## monoclinic HfO2 (P21/c), C on O's site next to W on Hf's site
HSE06 results
remark: C_O–W_Hf can rearrange into a lower defect
(2+/0) thermodynamic transition level above the valence band edge: 2.24 eV
(2+/0) thermodynamic transition level below the conduction band edge: 3.45 eV
(0/-) thermodynamic transition level above the valence band edge: 4.20 eV
(0/-) thermodynamic transition level below the conduction band edge: 1.49 eV
(-/2-) thermodynamic transition level above the valence band edge: 4.99 eV
(-/2-) thermodynamic transition level below the conduction band edge: 0.70 eV

## LaYMn4Ge4 (P4/mmm), (101) surface, ending in 2 Ge over 2 Mn
r2SCAN results
vertical relaxation of surface germanium (negative towards the centre of the slab): -0.08 Å